## MnVCo6Al4 (I4/mmm)
DFT (PBEsol) results
density of states within about 0.4 eV of the Fermi energy: 0.619 states/eV per atom
spin polarisation of the electronic states near the Fermi level: 30.56 %
G_Hill: 104.3 GPa
VRH Young's modulus: 266.9 GPa
frequency of the highest optical mode at Γ in the computed cell: 385.8 1/cm
maximum site-projected spin moment: 2.788 μ_B

## V2TiWS8 (Pmm2)
vdW-DF2 results
density of states within about 0.4 eV of the Fermi energy: 0.496 states/eV per atom
spin polarisation of the electronic states near the Fermi level: 21.33 %
maximum site-projected spin moment: 0.852 μ_B

## TiV2C2N (C2)
DFT (PBEsol) results
remark: doubtful: it relaxed to a cell whose proportions differ from the given one's by over 8%
density of states within about 0.4 eV of the Fermi energy: 0.540 states/eV per atom
frequency of the highest optical mode at Γ in the computed cell: 728.7 1/cm
Ti3C2N–V3C2N mixing energy (Immm endmembers as reference): 11.54 meV/atom

## Nb3Fe2Pd (P4/mmm)
r2SCAN meta-GGA results
density of states within about 0.4 eV of the Fermi energy: 0.856 states/eV per atom
spin polarisation of the electronic states near the Fermi level: 21.02 %
maximum site-projected spin moment: 1.847 μ_B

## Sc2BiSbSe2 (P4mm)
rev-vdW-DF2 results
density of states within about 0.4 eV of the Fermi energy: 0.490 states/eV per atom

## Sr4NiPtCu2P4 (Imm2), ε_biax = +1% in the (001) plane
r2SCAN meta-GGA results
remark: doubtful
density of states within about 0.4 eV of the Fermi energy: 0.295 states/eV per atom

## Ca3AlO (Pm-3m)
SG4 results
density of states within about 0.4 eV of the Fermi energy: 0.555 states/eV per atom

## TaMoC2 (P-6)
SOGGA results
density of states within about 0.4 eV of the Fermi energy: 0.402 states/eV per atom

## BaAu5 (P6/mmm)
HSE12s results
density of states within about 0.4 eV of the Fermi energy: 0.360 states/eV per atom
frequency of the highest optical mode at Γ in the computed cell: 151.2 1/cm

## NbCo2Cu (Immm)
vdW-DF3-opt1 results
density of states within about 0.4 eV of the Fermi energy: 0.583 states/eV per atom

## MgCd3Rh4Ge2 (Cm)
WC results
density of states within about 0.4 eV of the Fermi energy: 0.427 states/eV per atom

## Hf2Zr4Ni5Ru (I4mm)
HSEsol results
density of states within about 0.4 eV of the Fermi energy: 0.693 states/eV per atom

## La2Au4ZnCd3 (C222)
WC results
density of states within about 0.4 eV of the Fermi energy: 0.524 states/eV per atom

## Al6AsP2Sb3 (C2/m)
HSE06 hybrid DFT results
density of states within about 0.4 eV of the Fermi energy: 0.300 states/eV per atom

## LiLaCoCu (C2)
r2SCAN meta-GGA results
density of states within about 0.4 eV of the Fermi energy: 0.558 states/eV per atom
frequency of the highest optical mode at Γ in the computed cell: 314.5 1/cm

## YZn3As3 (P6_3/mmc), in the unit cell of YZn3P3
DFT (PBEsol) results
density of states within about 0.4 eV of the Fermi energy: 0.107 states/eV per atom

## SrCaY2Au4Zn4 (C2/m), -2.4% biaxial strain in the (001) plane
DFT (PBEsol) results
remark: doubtful: the average over energy may be far from the value at the Fermi level itself, and can even change the other way
density of states within about 0.4 eV of the Fermi energy: 0.611 states/eV per atom

## LuZrTi4Co6 (I4/mmm)
DFT (PBEsol) results
density of states within about 0.4 eV of the Fermi energy: 0.927 states/eV per atom
maximum site-projected spin moment: 0.234 μ_B

## Au5Sn (C2/m)
DFT (PBEsol) results
density of states within about 0.4 eV of the Fermi energy: 0.328 states/eV per atom
frequency of the highest optical mode at Γ in the computed cell: 135.0 1/cm

## GaBNSb (Cm)
optB88-vdW results
density of states within about 0.4 eV of the Fermi energy: 0.141 states/eV per atom

## Ti3MoCuNi (I4/mmm)
DFT (PBEsol) results
density of states within about 0.4 eV of the Fermi energy: 1.088 states/eV per atom
frequency of the highest optical mode at Γ in the computed cell: 292.2 1/cm

## WVC2 (P31m)
MS0 results
density of states within about 0.4 eV of the Fermi energy: 0.340 states/eV per atom

## Zr4AgGa (I422)
SG4 results
density of states within about 0.4 eV of the Fermi energy: 1.139 states/eV per atom

## VCrTi2Ta2C6 (C2)
AM05 results
density of states within about 0.4 eV of the Fermi energy: 0.467 states/eV per atom
spin polarisation of the electronic states near the Fermi level: 9.08 %
maximum site-projected spin moment: 1.322 μ_B